| Formula | Symmetry | System | Functional | Remark | Result |
|---|---|---|---|---|---|
| Al<sub>9</sub>NbTi<sub>2</sub> | Immm, no. 71 | neutral N in an interstitial position, 36-atom supercell, referenced to the pure elements | r2SCAN | - | formation enthalpy -0.6 eV |
| MgRhSi<sub>2</sub> | Cmcm, no. 63 | - | PBEsol | - | heat of formation -0.6 eV atom⁻¹ |
| Ga<sub>2</sub>NiRhSr | I-4m2, no. 119 | (100) surface plane, 8.2 Å thin film | HSE06 | - | DOS near E<sub>F</sub> (about ±0.2 eV) 0.367 states/eV per atom |
| LiRbSe<sub>2</sub>Zn | I-4m2, no. 119 | neutral Zn-site vacancy, 25-atom supercell, referenced to the pure elements | PBEsol | doubtful | formation enthalpy 3.3 eV |
| Pb<sub>7</sub>S<sub>5</sub>Se<sub>2</sub> | I4/mmm, no. 139 | neutral S-site vacancy (site 3 of 3), 28-atom supercell, referenced to the pure elements | PBEsol | - | formation enthalpy 2.1 eV |
| HfTaAg | P4/nmm | (110) surface, 14.4 Å film | PET-OMat-S (machine-learned potential) | - | surface energy γ 1.8 J m⁻² |
| BaNb<sub>4</sub>O<sub>6</sub> | P4/mmm, no. 123 | - | TM | - | computed E<sub>g</sub> 0.0 eV |
| Ni3Fe | P63/mmc | Al substituting for Fe, 1 in 6 | PBEsol | - | lattice parameter along the a axis 4.946 Å; unit cell dimension c 4.018 Å; average nearest-neighbor distance at the 12-coordinate dopant site 2.488 Å; volumetric strain based on volume per atom 0.367 % |
| hcp iron | P6<sub>3</sub>/mmc, no. 194 | substitutional Pt, substitution level 1/36 | r2SCAN | doubtful: the cells may be in different spin or electronic states, so their differences needn't come from the stated change | average nearest-neighbor distance at the 12-coordinate dopant site 2.633 Å |
| AlCuNiZr | F-43m, no. 216 | Pb replacing Al, substitution level 1/8 | optB88-vdW | - | DOS near E<sub>F</sub> (about ±0.4 eV) 0.423 states/eV per atom |
| Sb10Se3 | R-3m | neutral Sb vacancy (site 3 of 5), 52-atom cell, Sb-rich | vdW-DF-cx | doubtful: it includes the strain energy of another functional's geometry | formation enthalpy 2.0 eV |
| hexagonal tungsten carbide | P-6m2, no. 187 | Au replacing W, substitution level 1/18 | LDA | - | DOS near E<sub>F</sub> (about ±0.4 eV) 0.228 states/eV per atom |
| Ag<sub>2</sub>Cu<sub>3</sub> | P4/nmm, no. 129 | Mg replacing Ag (13-fold site), substitution level 1/16 | SevenNet-l3i5 (machine-learned potential) | - | substitution energy E<sub>sub</sub> -0.6 eV |
| AlCu<sub>12</sub>Li<sub>3</sub> | Im-3m, no. 229 | - | PBEsol | - | heat of formation -0.1 eV atom⁻¹ |
| Au<sub>3</sub>Ga<sub>6</sub>Sr<sub>2</sub> | P-62m, no. 189 | - | r2SCAN+rVV10 | - | DOS near E<sub>F</sub> (about ±0.4 eV) 0.379 states/eV per atom |
| Hg<sub>3</sub>Yb | P6<sub>3</sub>/mmc, no. 194 | (0001) surface plane, 9.9 Å thin film | MACE-MPA-0 (machine-learned potential) | - | surface energy γ 0.5 J m⁻² |
| Cd<sub>2</sub>STe | R3m, no. 160 | neutral Cd-on-Te antisite (site 2 of 4), 48-atom simulation cell | r2SCAN | doubtful: the moment doesn't fit the electron count, so bands are partly filled on this k-mesh | total magnetic moment per cell 1.556 Bohr magnetons; largest single-site spin moment (m<sub>max</sub>) 0.168 Bohr magnetons |
| MgAu8Al2 | P-1 | - | r2SCAN+SOC | - | DOS near E<sub>F</sub> (about ±0.4 eV) 0.236 states/eV per atom |
| H<sub>2</sub>K<sub>2</sub>SSe | P1, no. 1 | - | PBEsol | doubtful | hole effective mass m<sub>h</sub>* harmonically averaged over directions 3.424 m_0 |
| Au<sub>6</sub>HfMg<sub>5</sub> | P-1, no. 2 | neutral Mg-site vacancy (site 3 of 3), 24-atom supercell, referenced to the pure elements | BEEF-vdW | - | formation enthalpy 1.6 eV |
| Ag<sub>3</sub>PSe<sub>4</sub> | Pmn2<sub>1</sub>, no. 31 | Al replacing P, substitution level 1/4 | TM | doubtful: it includes the strain energy of another functional's geometry | substitution energy E<sub>sub</sub> -1.0 eV |
| CoB<sub>2</sub>O<sub>4</sub> (cobalt metaborate) | C2/c, no. 15 | Ga replacing Co, x_Ga = 12.5% | HISS | not the ground state; doubtful | computed largest eigenvalue gap in the neighborhood of the Fermi level 1.471 eV |
| Rh2ZnB | Cmcm | (110) surface, 8.4 Å film | HISS | - | computed E<sub>g</sub> 0.0 eV |
| Ag<sub>2</sub>Cu<sub>3</sub>Pd<sub>4</sub> | C2/m, no. 12 | neutral H in an interstitial position, 36-atom supercell, referenced to the pure elements | r2SCAN+SOC | doubtful: it includes the strain energy of another functional's geometry | formation enthalpy -0.1 eV |